HfZrS₄, 2D slab / PBEsol / a-axis lattice constant 3.616 Å / lattice parameter b 12.51 Å / mean NN distance 2.536 Å / thickness between the outermost atoms 2.907 Å / min. S–1NN distance 2.530 Å / maximum distance from S to its first-shell neighbors 2.550 Å
GeSiO4 in P21 / PBEsol / a-axis lattice constant 4.994 Å / lattice parameter b 5.033 Å / cell length c 7.034 Å / ρ_calc 3.094 g cm⁻³ / mean NN distance 1.665 Å / ∠(a, c) of the conventional cell 90.23 degrees
HfMoP₂ in Imm2, under uniaxial strain of -3.6% in the [100] direction / PBE / a-axis lattice constant 3.147 Å / lattice parameter b 3.470 Å / cell length c 11.73 Å / ρ_calc 8.723 g cm⁻³ / mean NN distance 2.496 Å / min. Hf–1NN distance 2.588 Å
Ba₂TiPbO₆ in Amm2, (001) in-plane biaxial strain of +1.5% / r2SCAN / a-axis lattice constant 8.281 Å / lattice parameter b 6.040 Å / cell length c 5.952 Å / ρ_calc 6.980 g cm⁻³ / mean NN distance 2.135 Å / min. Ba–1NN distance 2.810 Å